DFT results

| crystal | symmetry | case | functional | remark | result |
|---|---|---|---|---|---|
| TaNbO5 | Cm | -0.75% biaxial strain in the (001) plane | GLLB-SC | - | mh* (harmonic average over directions) 1.429 mₑ |
| sodium bismuth sulfide | R-3m | ε_biax = -0.8% in the (0001) plane | DFT (LDA) | doubtful | mh* (harmonic average over directions) 1.175 mₑ |
| PZT 50/50 | R3m | ε_biax = -1% in the (0001) plane | DFT (LDA) | - | mh* (harmonic average over directions) 0.610 mₑ |
| scandium niobate | P2_1 | - | DFT-PBE | doubtful | mh* (harmonic average over directions) 3.142 mₑ |
| BaAl2ZrO6 | P4/mmm | - | DFT-PBE | - | mh* (harmonic average over directions) 0.808 mₑ |
| Sn3ZnS4 | P3m1 | - | TPSS | - | mh* (harmonic average over directions) 0.473 mₑ |
| Cd2Mg2S3Te | P3m1 | - | DFT-PBE | - | mh* (harmonic average over directions) 0.280 mₑ; Voigt–Reuss–Hill shear modulus 16.41 GPa; Young's modulus (Voigt–Reuss–Hill average) 44.14 GPa; elastic constant C11 72.04 GPa; elastic constant C12 38.41 GPa |
| lithium ditungstate | P-1 | ε_biax = -1% in the (001) plane | DFT (r2SCAN) | doubtful | mh* (harmonic average over directions) 5.325 mₑ |